Computed values

According to scalar-relativistic r2SCAN, an isolated K⁰–Kr⁰ atom pair (for the lowest-energy unrestricted determinant found) has a net unpaired electron count at an internuclear distance of 3.25 Å of 1 and a net unpaired electron count at an internuclear distance of 3.5 Å of 1.
At the r2SCAN level, a single Cl-for-O substitution in an amorphous InGaZnO4 model obtained by cooling at 270 K ps⁻¹ (O site coordinated by one Ga (1.83 Å), one Zn (2.02 Å) and two In (2.14, 2.21 Å) in the pristine host) (remark: a learned potential made the glass; not checked against measurements; one site in one model; in a larger cell the conduction band may take its electrons; includes a lasting rearrangement of the glass) shows an Ec − ε(1+/1-) of -0.58 eV.
At the rev-vdW-DF2 level, the CH3CCCCH2/Mo(110) adsorption system shows a nearest-neighbour C_ads–Mo_surf distance of 2.12 Å and a length of the longest C-C bond within the adsorbed species of 1.51 Å.
At the r2SCAN+rVV10 level, the etch step CHF3(g) → CHF2 (on 2 Co) + F (on 3 Co) (CHF3 breaking its C-F bond) on bare cobalt (0001) facet (in-plane supercell area: 0.84 nm2) (remark: not checked against measurements) shows an energy of adsorption before the reaction step (negative if bound) of -0.24 eV and a reaction energy relative to the separated reactants of -0.74 eV.